freestanding (100)-oriented tetragonal Hf0.5Zr0.5O2 (P42/nmc) thin film with a thickness of 8 cation layers, indexed on a 3.6 × 3.6 × 5.2 Å cell, Hf and Zr in alternate planes, with 3 HF taken up on each face per 37 Å² cell by r2SCAN+rVV10 (remark: not checked against measurements; it may have no barrier to the lower form; only metastable) → surface energy (mean of both faces, relative to the crystal and free HF at 0 K) -0.8 J/m², energy relative to the bulk monoclinic (P21/c) phase and free HF at 0 K -138.5 meV per cation, energy above the lowest structure found for this film 45 meV per cation